Computed values

adsorbed CH₃C(O)₂CHC(CH₃)O on Mo(111) by optB88-vdW//rev-vdW-DF2 (remark: the same calculation in rev-vdW-DF2 missed its lab check) → formation energy referenced to gas-phase CH₄, H₂O and H₂ 1.48 eV
gas-phase reaction Ru(tBu-amd)2(CO)2 + H2 → RuH(tBu-amd)(CO)2 + HtBu-amd, tBu-amd: N,N'-di-tert-butylacetamidinato by r2SCAN-D4//PBE0-D3(BJ) (remark: not checked against measurements) → reaction enthalpy ΔH_r at T = 298 K 54.6 kJ mol⁻¹
gas-phase dissociative electron attachment e⁻ + In(OMe)2 → In(OMe)⁻ + OCH3 by B2GP-PLYP-D3(BJ)//ωB97X-D3(BJ) (remark: not checked against measurements) → thermodynamic energy threshold E_thr at 0 K 1.00 eV
(10-10) slab in vacuum with 6 cation layers cleaved from bulk wurtzite AlN (space group P6_3mc), ε_∥ = -2% (biaxial), no surface passivation by r2SCAN+rVV10 (remark: not checked against measurements) → surface energy γ (mean of both faces, relative to the equally strained crystal) 2.83 J m-2, energy relative to the bulk wurtzite (P63mc) phase without strain 458.3 meV per cation, energy of the equally strained crystal that it was cut from relative to the bulk wurtzite (P63mc) phase without strain 22.9 meV per cation, magnitude of the vacuum-level offset between the two faces 0.00 eV
shorted metal-ferroelectric-metal structure of Pca2_1 Hf₀.₅Zr₀.₅O₂(001) with W(110) as top and bottom electrodes, 8 cation planes thick, ordered alloy, bcc W strained to fit the film, abrupt single-domain model, polarization counted from cubic fluorite, with 1/2 O removed and 1/2 F added for each outermost cation at its top interface, polarized away from the top interface by r2SCAN+rVV10 (remark: not checked against measurements; includes any change in the interface's reconstruction) → energy change from the stoichiometric interface (relative to O2 and F2 at 0 K, uncorrected) 0.43 eV per O replaced
polar Pca2₁ ZrO₂ containing Ba on 3.12% of cation sites together with compensating O-site vacancies on 1.56% of O sites, (111) film, -3% biaxial strain, Zr₃₁BaO₆₃ SQS cell, single domain, axis 1 = long axis, axis 3 ∥ P (fluorite reference) by r2SCAN+rVV10 (remark: not checked against measurements) → elastic modulus C44 88 GPa, elastic modulus C55 96 GPa, elastic modulus C66 124 GPa
the gas-phase dissociative electron attachment e⁻ + Zn(SMe) → Zn + SMe⁻ by ωB97M-V//ωB97X-D3(BJ) (remark: not checked against measurements) → thermodynamic energy threshold E_thr at 0 K -0.89 eV
SiH2 adsorbed on bare C54-TiSi2(001), coverage 0.64 per nm², intact by RPBE (remark: the thin slab distorts; the surface is metastable, as it has a lower form) → shortest Si_ads–Ti_surf bond distance 2.67 angstrom
dissociative ionization of gas-phase NbF₂Cl₂ by electron impact to give NbF₂Cl⁺ + Cl + 2e⁻ by CCSD(T)//ωB97X-D3(BJ) (remark: not checked against measurements) → thermodynamic energy threshold E_thr at 0 K 12.39 eV
clean tungsten (110) surface, reaction MoF6 → MoF4* + F* + F*, 1.13 nm² supercell by rev-vdW-DF2//r2SCAN+rVV10 (remark: not checked against measurements) → reaction energy to the adsorbed products relative to the separated reactants (annealed surface) -5.05 eV
the reaction BN* → B* + N* on Rh(111) by optB88-vdW//rev-vdW-DF2 (remark: the same calculation in rev-vdW-DF2 missed its lab check) → activation energy from the adsorbed reactant 1.19 eV
a-MoO₃ with 4.1 OH/nm² (Mo native oxide model), reaction Hf(NO3)4 → Hf(NO3)3* + NO3*, 1.46 nm² supercell by ωB97M-V//r2SCAN+rVV10 (remark: not checked against measurements; one patch of a glass that a learned potential made) → reaction energy from the separated reactants to the adsorbed products 0.24 eV
rutile-phase TiO₂ containing 1 Ca in place of Ti and 1 vacant O site per 12 formula units, stress-free Pm cell, most stable ordering found, in the frame of the ideal rutile cell with a ≤ b by r2SCAN+rVV10 (remark: not checked against measurements; the rutile cell is partly reconstructed; the rutile cell can't hold a distortion that may lower it; functionals disagree on whether it's polar; the cell is polar, so this may be a frozen ferroelectric's response; undoped rutile TiO2 comes out much too soft; includes local shifts around the defects) → ionic polarisation using formal charges 15.9 μC/cm2
In-Ga-Zn oxide (amorphous, 3:2:1 metal atomic ratio), In atom (bonded to 5 O at 2.09 to 2.26 Å), quenched structure 2, no defects by DFT-r2SCAN (remark: such values missed their lab check, which had only other elements; a learned potential made the glass) → quadrupole coupling constant C_Q of ¹¹⁵In -178 MHz, quadrupolar asymmetry 0.71
gas-phase ligand exchange between WOCl₄ and AlH(CH₃)₂ to form WH(O)Cl₃ and Al(CH₃)₂Cl by transition-state theory with Eckart tunneling on PW6B95-D3(BJ)//ωB97X-D3(BJ) (remark: not checked against measurements; in ωB97M-V at 300 °C it's limited by collisions, so only an upper bound; one step's saddle wasn't found in DFT; overstated, as the saddle lies below the reactants) → log10 of the high-pressure-limit rate constant (cm³ molecule⁻¹ s⁻¹) at 100 °C -9.5, log10 of the high-pressure-limit rate constant (cm³ molecule⁻¹ s⁻¹) at 200 °C -9.5, log10 of the high-pressure-limit rate constant (cm³ molecule⁻¹ s⁻¹) at 300 °C -9.4, log10 of the high-pressure-limit rate constant (cm³ molecule⁻¹ s⁻¹) at 400 °C -9.4
NH₂ adsorbed on Ru(0001) with a precoverage of 2.0 CH₂CHCHCH₂ nm⁻², surface cell area 1.02 nm² by rev-vdW-DF2 → smallest bond length between N of the adsorbate and Ru of the surface 2.12 angstrom, longest intra-adsorbate N-H bond length 1.03 angstrom